cubic perovskite BaZrO3, H at an interstitial site | the study of a defect (r²SCAN, against HSE06's band edges) | defect's formation energy in mid-gap, under the growth that favours it 0.91 eV
CaLu2ZrN4 in Cmmm, No. 65 | r2SCAN | formation energy -1.9 eV/atom
ZrTaP in Pnma, No. 62, (210) surface plane | r2SCAN | adsorption energy of H by r2SCAN -1.23 eV | adsorption energy of OH by r2SCAN -2.057 eV | adsorption energy of H less that of OH by r2SCAN 0.82 eV
RbBaPS4 in Pnma | HSE06 | calculated least direct gap 3.55 eV | calculated band gap with spin-orbit coupling 3.54 eV | density 3.10 g/cm³ | energy above competing phases -37 meV/atom
ordered Mg0.5Hg0.25Cd0.25S in P-4m2, No. 115 | HSE06 | calculated band gap 2.5 eV
La2Al2Ge in Cmcm | r2SCAN | mean energy of a set of vacancies 1.84 eV
Mg2CdSe3 in Cc, No. 9 | HSE06 | calculated band gap 2.8 eV
CuHg2GaS4 in I-42m | r²SCAN+rVV10 | calculated band gap 0.3 eV